the In₂SnSe (110) surface (No. 122) (4.5-Å-thick slab) was studied in PBEsol, where its surface energy equals 0.32 J m-2.
the NbIr₈ (110) surface (No. 139) (17.4-Å-thick slab) was studied in HSE06 (remark: doubtful: it includes the strain energy of another functional's geometry), where its surface energy equals 3.17 J m-2.
the YCo₄Sn₂Ge₄ (001) surface (No. 121) (12.5-Å-thick slab) was studied in LDA (remark: doubtful: it includes the strain energy of another functional's geometry), where its surface energy equals 1.59 J m-2.
The (100) surface of Rb2GeClBr3 (Immm) (12.9 Å film) was studied in LDA (remark: doubtful: it includes the strain energy of another functional's geometry), where its surface energy equals 0.20 J m-2.